{"formula": "Ag2 In3", "sg": "C2/m", "xc": "SevenNet-0 (machine-learned potential)", "lowest optical-branch frequency at the BZ center (negative for an imaginary mode) [cm-1]": 28.90}
{"formula": "Mg3 P2", "sg": "Ia-3", "measured": "density 2.055 g/cm³, a = 12.03 Å (cubic, anti-Mn2O3 type)", "xc": "PBE", "ρ [g cm⁻³]": 2.044, "avg. NN distance r_NN [Å]": 2.546, "lattice parameter a [Å]": 12.06, "average Mg-site bond length (4 nearest neighbors) [Å]": 2.593}